Calculations on CaLa₂HfO₆ [P2₁/c] with DD-r²SCANH yield a theoretical widest gap near the Fermi level of 7.368 eV and a theoretical gap between filled and empty levels of 7.368 eV.